First-principles data

Within r2SCAN, the (012) surface of PrH3 [Pmmn] is found to have a surface energy of 0.76 J/m2.
Within r2SCAN, BiLuMn₂O₁₀Si₂ (100) [C2] is found to have a surface energy of 0.74 J/m2.
Within r2SCAN, O₃W₂ (011̄2) [R3̄c] is found to have a surface energy of 2.12 J/m2.
Within r2SCAN, AuInO₄Zn₂ (112̄0) [R3m] is found to have a surface energy of 1.08 J/m2.
Within r2SCAN, F₂O₅Rb₂SrTc₂ (001) [I4/mmm] is found to have a surface energy of 0.12 J/m2.
The (221) surface of MgCu [Pm-3m] was studied in r2SCAN, where its surface energy equals 1.24 J/m2.
Within r2SCAN, B₂P₂Zr (101̄3) [P6̄m2] is found to have a surface energy of 1.13 J/m2.
Within r2SCAN, AgCeSe₂ (101) [I4₁md] (remark: perhaps lowered by a distortion) is found to have a surface energy of 0.36 J/m2.
Ge₅Ti₆ (011) [Ibam] was studied in r2SCAN, where its surface energy equals 1.69 J/m2.
wurtsalt N₂ZnZr (112̄0) was studied in r2SCAN, where its surface energy equals 1.60 J/m2.
The (100) surface of ScCuGe [F-43m] was studied in r2SCAN, where its surface energy equals 1.54 J/m2.
Within r2SCAN, Hf₂Si (103) [Pnma] is found to have a surface energy of 2.00 J/m2.
Within r2SCAN, MgMn₂O₂P₂Sr₂ (001) [I4̄m2] (remark: perhaps lowered by a distortion) is found to have a surface energy of 1.53 J/m2.
BRh (116) [I4₁md] (differently terminated) was studied in r2SCAN, where its surface energy equals 1.95 J/m2.
Within PBEsol, the (101) surface of LaTiN2 [P4/nmm] is found to have a surface energy of 1.30 J/m2.
The (110) surface of Pd2CoSi [Pnma] was studied in r2SCAN, where its surface energy equals 1.50 J/m2.